According to DFT (PBEsol), rhombohedral intermetallic Fe4CoIn2 (R-3m) (uniaxially strained by -0.75% along [0001]) has a lattice parameter a of 4.216 Å, a unit-cell edge length c of 18.17 Å, a calculated density of 9.121 g cm⁻³, an average nearest-neighbour interatomic distance of 2.442 Å, a minimum first-shell coordination distance d_min of Co of 2.473 Å and a d_max from Co to its first coordination shell of 2.614 Å.
According to EAM (force field), cubic intermetallic TiCoPtAl (F-43m) ([001] axis strained by +2.4%, remaining dimensions unchanged) has an energy difference ΔE with respect to the unstrained lattice of 2.135 meV atom⁻¹ and a σ (uniaxial, tension positive) of 1.937 GPa.